First-principles data

Formula; Space group; System; Theory; Remark; Result
Ru; P6_3/mmc; cleavage along a (0001) plane decorated with B interstitials, boron sheet concentration 3.95/nm², equivalent to 1 in every 4 primitive planar cells, neutral supercell, split at an interlayer distance of 2.13 Å; RPBE on rescaled r²SCAN geometries; not checked against measurements; "change in unrelaxed cleavage energy per B atom with respect to the pristine crystal -0.40 eV; σ_max of the rigid traction–separation curve (estimated at the r²SCAN peak position) 34.6 GPa; estimated change in peak cohesive stress (σ_max − σ_max,pure)/σ_max,pure at the r2SCAN peak-traction opening -0.9 %"
Cu; Fm-3m; cleavage along a (111) plane decorated with B interstitials, boron sheet concentration 4.52/nm², equivalent to 1 in every 4 primitive planar cells, neutral supercell, split at an interlayer distance of 2.06 Å; r²SCAN; not checked against measurements; "change in unrelaxed cleavage energy per B atom with respect to the pristine crystal 0.60 eV; σ_max of the rigid traction–separation curve 24.2 GPa; relative change in peak traction with respect to the pure crystal 8.7 %"